{"compound": "wurtzite GaN", "space_group": "P63mc, hexagonal", "system": "Mn incorporated on the Ga sublattice, charge +2, spin 1, about C3v symmetry, nucleus: Mn with 4 N at 1.81 Å, part of the defect and with the most spin", "method": "PBEsol on HSE06 geometries", "remark": "not checked against measurements", "quadrupole coupling eQVzz/h of ⁵⁵Mn [MHz]": 3.46}
{"compound": "β-Si3N4", "space_group": "P63/m", "system": "Mn on Si's site, charge +1, spin 1, about Cs symmetry, nucleus: Mn with 4 N at 1.74 to 1.78 Å, part of the defect and with the most spin", "method": "HSE06", "remark": "not checked against measurements", "quadrupole coupling eQVzz/h of ⁵⁵Mn [MHz]": -26.0, "field-gradient asymmetry η": 0.83}
{"compound": "m-HfO2", "system": "Mn incorporated on the Hf sublattice, charge -1, spin 2, about C1 symmetry, nucleus: Mn with 6 O at 1.88 to 2.26 Å, part of the defect and with the most spin", "method": "DD-PBE0 on HSE06 geometries", "remark": "not checked against measurements", "quadrupole coupling eQVzz/h of ⁵⁵Mn [MHz]": -56.2}
{"compound": "diamond cubic Si", "system": "substitutional Mn dopant, charge -1, spin 2, about Cs symmetry, nucleus: Mn with 4 Si at 2.43 to 2.47 Å, part of the defect and with the most spin", "method": "r2SCAN on HSE06 geometries", "remark": "not checked against measurements; may be spin-contaminated", "quadrupole coupling eQVzz/h of ⁵⁵Mn [MHz]": 63.2}
{"compound": "4H-SiC", "space_group": "P63mc", "system": "Mn on Si's site, 4H polytype, charge +1, spin 1, on the hexagonal site of Si, about C3v symmetry, nucleus: Mn with 4 C at 1.91 to 1.92 Å, part of the defect and with the most spin", "method": "DD-PBE0 on HSE06 geometries", "remark": "not checked against measurements; may be spin-contaminated", "quadrupole coupling eQVzz/h of ⁵⁵Mn [MHz]": 2.03}